## MgZn5O6 (space group P-4m2), neutral Mg vacancy, 48-atom cell
HSE06 results
calculated largest gap near E$_F$: 1.252 eV
calculated energy separation between the highest filled and lowest empty states: 0.859 eV
net magnetic moment of the simulation cell (spin only): 2 Bohr magnetons
highest spin moment of any atom: 0.455 Bohr magnetons